Computed values

TASK gives a Se vacancy–N complex near the amorphous Al₂O₃/monolayer WSe₂ interface (1.6 Å into the monolayer WSe2 from interface 1) (remark: one site in one model; includes a wider rearrangement of the stack; the same calculation in HSE06 missed its lab check) an E_t − E_V (0/-1, ML WSe₂) of 0.47 eV.